According to r²SCAN+rVV10, a surface Si atom (bonded to 4 O, and to F of the adsorbate; 3.3 Å below the adsorbate-free surface's top heavy atom) beside adsorbed atomic F on amorphous SiO2 with 4.1 Si-CH3 per nm² (coverage 0.69 per nm²) (remark: one small patch, and a learned potential made the glass; at best metastable, as a reacted form is lower) has a min. Si-O bond distance of 1.64 Å, a maximum bond distance r_max(Si–O) of 1.77 Å and a surface–adsorbate Si–F bond length of 1.60 Å.